{"formula": "ordered SrMg1.5Cd0.5As2", "sg": "P3m1, No. 156", "xc": "HSE06 hybrid DFT", "calculated Eg^dir [eV]": 1.70}
{"formula": "TiBa2PoO6", "sg": "Fm-3m, No. 225", "xc": "HSE06 hybrid DFT", "calculated Eg^dir [eV]": 3.37}